First-principles data

At the HSE06 level, H_i defect in amorphous In-W oxide, cation ratio In:W = 14:1 (model 5 (156 atoms/cell)) (remark: a learned potential made the glass; the activation energy is too high, to judge by measurements on In-Ga-Zn oxides) shows a percolation barrier for migration, referenced to the deepest site, charge +1 of 1.39 eV.
According to HSE06, H_i defect in amorphous In-Sn oxide, cation ratio In:Sn = 9:1 (model 6 (153 atoms/cell)) (remark: a learned potential made the glass; the activation energy is too high, to judge by measurements on In-Ga-Zn oxides) has a percolation barrier for migration, referenced to the deepest site, charge +1 of 1.47 eV.